First-principles data

| Compound | Space group | Functional | Result |
|---|---|---|---|
| Ti8Ta | I4/mmm | r2SCAN | number of electrons in occupied 3d states per Ti atom 2.9; band center ε_3d − EF of occupied Ti states -1.25 eV; number of electrons in occupied 5d states per Ta atom 4.3; band center ε_5d − EF of occupied Ta states -1.72 eV |
| ScAmB2O6 | #148 | r2SCAN | number of electrons in occupied 2p states per B atom 1.0; occupied B 2p band center relative to the valence band maximum -6.17 eV; number of electrons in occupied 2p states per O atom 4.9; occupied O 2p band center relative to the valence band maximum -4.48 eV |
| Li4MnTi3S8 (lithium manganese titanium sulfide) | #166 | r2SCAN | number of electrons in occupied 3d states per Mn atom 5.3; band center ε_3d − EF of occupied Mn states -3.39 eV; number of electrons in occupied 3d states per Ti atom 2.6; band center ε_3d − EF of occupied Ti states -3.38 eV; number of electrons in occupied 3p states per S atom 4.9; band center ε_3p − EF of occupied S states -3.90 eV |
| YCoNi intermetallic | #74 | r2SCAN | number of electrons in occupied 4d states per Y atom 2.4; band center ε_4d − EF of occupied Y states -2.46 eV; number of electrons in occupied 3d states per Co atom 7.8; band center ε_3d − EF of occupied Co states -2.23 eV; number of electrons in occupied 3d states per Ni atom 8.8; band center ε_3d − EF of occupied Ni states -2.00 eV |
| Y2Fe6Co6P7 | P-6 | r2SCAN | number of electrons in occupied 3p states per P atom 3.7; band center ε_3p − EF of occupied P states -5.32 eV |
| V12IrPt3 intermetallic | #47 | r2SCAN | number of electrons in occupied 3d states per V atom 4.0; band center ε_3d − EF of occupied V states -1.93 eV; number of electrons in occupied 5d states per Ir atom 7.8; band center ε_5d − EF of occupied Ir states -4.08 eV; number of electrons in occupied 5d states per Pt atom 8.7; band center ε_5d − EF of occupied Pt states -4.93 eV |
| BaCaPd2Al4 | Amm2 | r2SCAN | number of electrons in occupied 5p states per Ba atom 5.9; band center ε_5p − EF of occupied Ba states -13.64 eV; number of electrons in occupied 4d states per Pd atom 9.4; band center ε_4d − EF of occupied Pd states -3.87 eV; number of electrons in occupied 3p states per Al atom 2.5; band center ε_3p − EF of occupied Al states -2.62 eV |
| SmIrSb | Pnma | r2SCAN | number of electrons in occupied 5d states per Sm atom 2.2; band center ε_5d − EF of occupied Sm states -2.63 eV; number of electrons in occupied 5d states per Ir atom 8.2; band center ε_5d − EF of occupied Ir states -2.57 eV; number of electrons in occupied 5s states per Sb atom 1.5; band center ε_5s − EF of occupied Sb states -10.36 eV |
| CaCu3Ga2 intermetallic | #63 | r2SCAN | number of electrons in occupied 3d states per Cu atom 9.7; band center ε_3d − EF of occupied Cu states -3.35 eV; number of electrons in occupied 4s states per Ga atom 1.2; band center ε_4s − EF of occupied Ga states -7.17 eV; number of electrons in occupied 4p states per Ga atom 2.9; band center ε_4p − EF of occupied Ga states -3.43 eV |
| Cs2SrV3F12 (cesium strontium vanadium fluoride) | #12 | r2SCAN+U | number of electrons in occupied 5p states per Cs atom 6.0; occupied Cs 5p band center relative to the valence band maximum -8.93 eV; number of electrons in occupied 3d states per V atom 3.1; occupied V 3d band center relative to the valence band maximum -2.71 eV; number of electrons in occupied 2p states per F atom 5.7; occupied F 2p band center relative to the valence band maximum -6.10 eV |
| SrMgCu intermetallic | #71 | r2SCAN | number of electrons in occupied 3d states per Cu atom 9.9; band center ε_3d − EF of occupied Cu states -2.91 eV |
| Ho10Mn13C18 | I-43m | r2SCAN | number of electrons in occupied 5d states per Ho atom 2.1; number of electrons in occupied 3d states per Mn atom 5.7; band center ε_3d − EF of occupied Mn states -2.89 eV; number of electrons in occupied 2p states per C atom 3.3; band center ε_2p − EF of occupied C states -3.94 eV |
| ordered Ta0.25Nb0.75Mo2 | #71 | r2SCAN | number of electrons in occupied 5d states per Ta atom 3.8; band center ε_5d − EF of occupied Ta states -2.42 eV; number of electrons in occupied 4d states per Nb atom 4.1; band center ε_4d − EF of occupied Nb states -2.40 eV; number of electrons in occupied 4d states per Mo atom 5.2; band center ε_4d − EF of occupied Mo states -2.47 eV |
| Mg8Rh2Pt intermetallic | #12 | r2SCAN | number of electrons in occupied 4d states per Rh atom 9.0; band center ε_4d − EF of occupied Rh states -2.11 eV; number of electrons in occupied 5d states per Pt atom 9.5; band center ε_5d − EF of occupied Pt states -3.26 eV |
| AgZn2AlTe4 (silver zinc aluminum telluride) | #121 | r2SCAN+rVV10 | number of electrons in occupied 4d states per Ag atom 9.9; occupied Ag 4d band center relative to the valence band maximum -3.65 eV; number of electrons in occupied 3d states per Zn atom 10; occupied Zn 3d band center relative to the valence band maximum -7.02 eV; number of electrons in occupied 3p states per Al atom 1.8; number of electrons in occupied 5s states per Te atom 1.8 |
| Sc2Ag2Sr3O5S2 | #139 | r2SCAN | number of electrons in occupied 3p states per S atom 5.1; occupied S 3p band center relative to the valence band maximum -2.34 eV |
| Sr2RhSn2 intermetallic | #12 | r2SCAN | number of electrons in occupied 4d states per Rh atom 8.6; band center ε_4d − EF of occupied Rh states -2.08 eV; number of electrons in occupied 5s states per Sn atom 1.6; band center ε_5s − EF of occupied Sn states -7.29 eV; number of electrons in occupied 5p states per Sn atom 3.3; band center ε_5p − EF of occupied Sn states -2.03 eV |
| IrCoMn2Ti2Si2 | #115 | r2SCAN | number of electrons in occupied 3d states per Ti atom 3.0; occupied Ti 3d band center relative to the valence band maximum -2.86 eV; number of electrons in occupied 3d states per Mn atom 6.2; occupied Mn 3d band center relative to the valence band maximum -1.53 eV; number of electrons in occupied 3d states per Co atom 8.0; occupied Co 3d band center relative to the valence band maximum -2.57 eV |
| CaSb3O13P3 | #11 | r2SCAN | number of electrons in occupied 2p states per O atom 5.0; occupied O 2p band center relative to the valence band maximum -4.51 eV |
| ScIrPtGa intermetallic | #47 | r2SCAN | number of electrons in occupied 4s states per Ga atom 1.2; band center ε_4s − EF of occupied Ga states -7.68 eV; number of electrons in occupied 4p states per Ga atom 2.3; band center ε_4p − EF of occupied Ga states -4.30 eV |
| MnRh4Zn2Ge | P4/mmm | r2SCAN | number of electrons in occupied 4s states per Ge atom 1.4; band center ε_4s − EF of occupied Ge states -9.84 eV; number of electrons in occupied 4p states per Ge atom 2.9; band center ε_4p − EF of occupied Ge states -4.67 eV |
| AgAu5Ge (silver gold germanide) | #123 | r2SCAN | number of electrons in occupied 4p states per Ge atom 3.1; band center ε_4p − EF of occupied Ge states -4.52 eV |
| Tl2CaSe2O6 | #12 | r2SCAN+rVV10 | number of electrons in occupied 6s states per Tl atom 1.8; occupied Tl 6s band center relative to the valence band maximum -3.08 eV; number of electrons in occupied 6p states per Tl atom 0.7; occupied Tl 6p band center relative to the valence band maximum -2.85 eV; number of electrons in occupied 4p states per Se atom 2.1; occupied Se 4p band center relative to the valence band maximum -5.01 eV |
| Ra2P2S6 | #14 | r2SCAN+rVV10 | number of electrons in occupied 3p states per P atom 3.0; number of electrons in occupied 3p states per S atom 4.8; occupied S 3p band center relative to the valence band maximum -1.83 eV |